Computed values

optB88-vdW run on scheelite ScVO₄, substitutional Ni on the vanadium site, substituted fraction x = 1/4 (remark: doubtful: it includes the strain energy of another functional's geometry) finished: substitution energy = 8.83 eV